Al2SbP (I-42d) by LDA (remark: doubtful: it includes the strain energy of another functional's geometry) → ΔEf -0.24 eV per atom